DFT results

We ran DFT (PBEsol) on RbScTe₂ (No. 166) and found that its K0 is 33 GPa.